crystal, system, method, remark, trap level Et(+3/+1) measured from EV of the WS2 monolayer [eV]
an O vacancy with added H near the interface of amorphous HfO2 on monolayer WS2, 1.1 Å into the amorphous HfO2 from interface 1, HSE06+D3(BJ), one site in one model; the passivant doesn't stay bonded at the defect; includes a wider rearrangement of the stack; this method missed its lab check, 1.94